First-principles data

crystal & symmetry & system & experiment & functional & result \\
\hline
orthorhombic LaNi$_{4}$CuSb$_{3}$ & Cmcm & - & - & DFT-r2SCAN & crystallographic density D$_{x}$ 8.30 g/cc; decomposition energy (negative if stable) 70 meV per atom; E$_{coh}$ 4.18 eV atom⁻¹; electronic DOS g(E$_{F}$) 0.59 per eV per atom \\
orthorhombic K$_{3}$NiSiO$_{5}$ & Cmc2$_{1}$ & - & - & DFT-r2SCAN & crystallographic density D$_{x}$ 2.82 g/cc; decomposition energy (negative if stable) 68 meV per atom; E$_{coh}$ 4.60 eV atom⁻¹ \\
triclinic Al$_{5}$CrO$_{8}$(OH)$_{2}$ & P1 & - & - & r²SCAN+U & crystallographic density D$_{x}$ 4.02 g/cc; decomposition energy (negative if stable) 31 meV per atom \\
cubic Nb$_{6}$CoRh & Pm-3 & - & - & DFT-PBE & crystallographic density D$_{x}$ 8.88 g/cc; decomposition energy (negative if stable) 39 meV per atom; E$_{coh}$ 6.75 eV atom⁻¹; electronic DOS g(E$_{F}$) 0.74 per eV per atom \\
rhombohedral thallium calcium bromide (TlCaBr$_{3}$) & R3c & - & - & r²SCAN+rVV10 & crystallographic density D$_{x}$ 4.73 g/cc; decomposition energy (negative if stable) 36 meV per atom; E$_{coh}$ 3.55 eV atom⁻¹ \\
LaCu2SbS4 & P21 & - & - & DFT-PBE & crystallographic density D$_{x}$ 4.78 g/cc; decomposition energy (negative if stable) 31 meV per atom; E$_{coh}$ 4.11 eV atom⁻¹ \\
trigonal FeNi$_{3}$Al$_{2}$ & P-3m1 & - & - & DFT-r2SCAN & crystallographic density D$_{x}$ 6.80 g/cc; decomposition energy (negative if stable) 24 meV per atom; E$_{coh}$ 4.77 eV atom⁻¹; electronic DOS g(E$_{F}$) 0.62 per eV per atom \\
orthorhombic Cu$_{4}$AsTe$_{3}$ & Pmm2 & - & - & DFT-r2SCAN & crystallographic density D$_{x}$ 6.64 g/cc; E$_{coh}$ 3.14 eV atom⁻¹; electronic DOS g(E$_{F}$) 0.42 per eV per atom \\
hexagonal Y$_{3}$Mg$_{3}$NiSi$_{2}$ & P-62m & - & - & DFT-r2SCAN & crystallographic density D$_{x}$ 4.00 g/cc; E$_{coh}$ 4.08 eV atom⁻¹; electronic DOS g(E$_{F}$) 0.33 per eV per atom \\
monoclinic NdAsS & C2/m & - & - & DFT-PBE & crystallographic density D$_{x}$ 6.08 g/cc; decomposition energy (negative if stable) 6 meV per atom; electronic DOS g(E$_{F}$) 0.00 per eV per atom \\
Y3CrAl3Ge2 & P-62m & - & - & DFT-PBE & crystallographic density D$_{x}$ 5.02 g/cc; decomposition energy (negative if stable) 11 meV per atom; E$_{coh}$ 4.43 eV atom⁻¹; electronic DOS g(E$_{F}$) 0.31 per eV per atom \\
orthorhombic TlWSe$_{2}$Cl & Pca2$_{1}$ & - & - & r²SCAN+rVV10 & crystallographic density D$_{x}$ 7.94 g/cc; E$_{coh}$ 4.32 eV atom⁻¹ \\
trigonal CdI & P-3m1 & - & - & r²SCAN+rVV10 & crystallographic density D$_{x}$ 5.36 g/cc; E$_{coh}$ 1.87 eV atom⁻¹ \\
cubic ZnNb$_{2}$S$_{4}$ & Fd-3m & spin polarisation off & - & r²SCAN+rVV10 & crystallographic density D$_{x}$ 4.83 g/cc; E$_{coh}$ 4.98 eV atom⁻¹; electronic DOS g(E$_{F}$) 0.531 per eV per atom \\
orthorhombic K$_{2}$CdO$_{2}$ & Pbcn & - & - & DFT-r2SCAN & crystallographic density D$_{x}$ 3.88 g/cc; decomposition energy (negative if stable) -22 meV per atom; E$_{coh}$ 2.99 eV atom⁻¹ \\
rhombohedral CsKCo$_{2}$O$_{5}$ & R-3m & - & - & DFT-r2SCAN & crystallographic density D$_{x}$ 4.00 g/cc; E$_{coh}$ 4.13 eV atom⁻¹ \\
RbCuF4 & P4/mmm & - & - & DFT-r2SCAN & crystallographic density D$_{x}$ 4.19 g/cc; decomposition energy (negative if stable) -18 meV per atom; E$_{coh}$ 3.55 eV atom⁻¹ \\
tetragonal NbMn$_{2}$Si$_{2}$ & I4/mmm & - & - & DFT-r2SCAN & crystallographic density D$_{x}$ 6.27 g/cc; E$_{coh}$ 4.82 eV atom⁻¹; electronic DOS g(E$_{F}$) 0.332 per eV per atom \\
triclinic LiY$_{2}$TeBr$_{5}$ & P1 & - & - & rev-vdW-DF2 & crystallographic density D$_{x}$ 5.03 g/cc; decomposition energy (negative if stable) 93 meV per atom \\
rock-salt RbF & Fm-3m & - & density 3.86 g/cm³ (halite type), cohesive energy 3.54 eV per atom (NaCl structure) & r²SCAN+rVV10 & crystallographic density D$_{x}$ 3.98 g/cc; decomposition energy (negative if stable) -546 meV per atom; E$_{coh}$ 3.78 eV atom⁻¹ \\
monoclinic PdCrCl$_{6}$ & P2/c & - & - & r²SCAN+U & crystallographic density D$_{x}$ 3.19 g/cc; decomposition energy (negative if stable) 10 meV per atom \\
alpha-zirconium nitride iodide & Pmmn & - & density 5.31 g/cm³ (FeOCl type, X-ray density, X-ray powder diffraction) & r²SCAN+rVV10 & crystallographic density D$_{x}$ 5.30 g/cc; decomposition energy (negative if stable) -130 meV per atom; E$_{coh}$ 5.74 eV atom⁻¹ \\
TlAgO2 & R-3m & - & - & DFT-r2SCAN & crystallographic density D$_{x}$ 8.78 g/cc; E$_{coh}$ 3.21 eV atom⁻¹; electronic DOS g(E$_{F}$) 0.126 per eV per atom \\
cubic ZrCu$_{2}$Cd & Fm-3m & - & - & DFT-r2SCAN & crystallographic density D$_{x}$ 8.58 g/cc; E$_{coh}$ 3.81 eV atom⁻¹; electronic DOS g(E$_{F}$) 0.33 per eV per atom \\
monoclinic CuMnO$_{2}$ & C2/c & - & CuMnO2 (crednerite, C2/m): density 5380 kg/m³, or 5.38 g/cm³ & r²SCAN+U & crystallographic density D$_{x}$ 5.48 g/cc \\
monoclinic NaV$_{4}$O$_{10}$ & P2$_{1}$/c & - & - & r²SCAN+U & crystallographic density D$_{x}$ 4.01 g/cc; decomposition energy (negative if stable) 28 meV per atom \\
trigonal BaSi2 & P-3m1 & - & density 4.26 g/cm³ (high-pressure form, EuGe2 type) & DFT-r2SCAN & crystallographic density D$_{x}$ 4.20 g/cc; E$_{coh}$ 4.22 eV atom⁻¹; electronic DOS g(E$_{F}$) 0.28 per eV per atom \\
tetragonal KF$_{2}$ & I4/mmm & - & - & DFT-r2SCAN & crystallographic density D$_{x}$ 2.58 g/cc; decomposition energy (negative if stable) -24 meV per atom; E$_{coh}$ 2.92 eV atom⁻¹ \\
orthorhombic Be$_{7}$BP$_{3}$ & Amm2 & - & - & r²SCAN+rVV10 & crystallographic density D$_{x}$ 2.28 g/cc; E$_{coh}$ 4.23 eV atom⁻¹; electronic DOS g(E$_{F}$) 0.011 per eV per atom \\
ZnHf(BO3)2 & P-31c & - & - & DFT-PBE & crystallographic density D$_{x}$ 5.84 g/cc; E$_{coh}$ 6.36 eV atom⁻¹ \\
tetragonal NpCuPO & P4/nmm & - & - & DFT-r2SCAN & crystallographic density D$_{x}$ 9.73 g/cc; decomposition energy (negative if stable) -31 meV per atom; E$_{coh}$ 5.52 eV atom⁻¹; electronic DOS g(E$_{F}$) 0.07 per eV per atom \\
rhombohedral Sb$_{2}$Te$_{2}$S & R-3m & - & - & r²SCAN+rVV10 & crystallographic density D$_{x}$ 5.88 g/cc; decomposition energy (negative if stable) 2 meV per atom; E$_{coh}$ 2.92 eV atom⁻¹ \\